Within rev-vdW-DF2, SiH3CH3 adsorbed on Co/Si-terminated CoSi(100) precovered with 20.5 Co per nm² (1.17 nm² cell) (remark: a pose with a barely broken bond is lower; an adsorbed state may be short-lived; it may split as it lands) is found to have a shortest bond from adsorbate Si to surface Co of 2.30 Å, a shortest bond from adsorbate H to surface Co of 1.54 Å, a C-H bond length within the adsorbate of 1.10 Å, a C-Si bond length within the adsorbate of 1.88 Å and a longest Si-H bond length within the adsorbate of 1.77 Å.